First-principles data

We ran r²SCAN+SOC on Co4FeHf5 in P4/mmm, No. 123 and found that its Fe orbital moment for magnetization along the c axis is 0.026 μB and its orbital magnetic moment of iron with spins along [110] is 0.026 μB.
When Al2CuRh4Fe in P4/mmm, No. 123 is calculated with r²SCAN+SOC, the Fe orbital moment for magnetization along the c axis is 0.059 μB, the Rh orbital moment for magnetization along the c axis is 0.021 μB, the orbital magnetic moment of iron with spins along the a axis is 0.048 μB and the orbital magnetic moment of rhodium with spins along the a axis is 0.025 μB.
We ran r²SCAN+SOC on Rh5Fe2Ge in Pbam, No. 55 and found that its orbital magnetic moment of iron with spins along the a axis is 0.061 μB and its Fe orbital moment for magnetization along the c axis is 0.063 μB.
When Ni2Co3Fe2 in C2/m, No. 12 is calculated with r²SCAN+SOC, the Fe orbital magnetic moment (spin quantization axis along [1 0 −0.37]) is 0.060 μB, the Ni orbital magnetic moment (spin quantization axis along [1 0 −0.37]) is 0.051 μB and the Fe orbital moment for magnetization along the b axis is 0.054 μB.
When Cu2CoTi3S8 in R-3m is calculated with r²SCAN+SOC, the Co orbital moment for magnetization along the c axis is 0.007 μB and the orbital magnetic moment of cobalt with spins along the a axis is 0.029 μB.
We ran r²SCAN+SOC on MnFe4Zn in P-3m1 and found that its Mn orbital moment for magnetization along the c axis is 0.002 μB, its Zn orbital moment for magnetization along the c axis is -0.002 μB, its orbital magnetic moment of manganese with spins along the a axis is 0.003 μB and its orbital magnetic moment of zinc with spins along the a axis is -0.003 μB.
We ran r²SCAN+SOC on RhCo2Si2 in P4/mbm, No. 127 and found that its Co orbital moment for magnetization along the c axis is 0.013 μB and its orbital magnetic moment of cobalt with spins along the a axis is 0.014 μB.
We ran r²SCAN+SOC on Cr2AlC (chromium aluminum carbide) in R-3m, No. 166 and found that its Cr orbital moment for magnetization along the c axis is -0.008 μB and its orbital magnetic moment of chromium with spins along the a axis is -0.006 μB.
We ran r²SCAN+SOC on MnSn2S4 in Cmmm and found that its Mn orbital moment for magnetization along the b axis is 0.002 μB and its orbital magnetic moment of manganese with spins along the a axis is 0.003 μB.
When RuFeVTi in P4mm, No. 99 is calculated with r²SCAN+SOC, the orbital magnetic moment of iron with spins along the a axis is 0.033 μB and the orbital magnetic moment of ruthenium with spins along the a axis is 0.010 μB.
We ran r²SCAN+SOC on φ-Al10Mn3 and found that its Mn orbital moment for magnetization along the c axis is 0.018 μB and its orbital magnetic moment of manganese with spins along the a axis is 0.018 μB.
We ran r²SCAN+SOC on Fe3InSn5 in P6/mmm and found that its Fe orbital moment for magnetization along the c axis is 0.073 μB, its In orbital moment for magnetization along the c axis is -0.009 μB, its orbital magnetic moment of iron with spins along the a axis is 0.085 μB and its orbital magnetic moment of indium with spins along the a axis is -0.009 μB.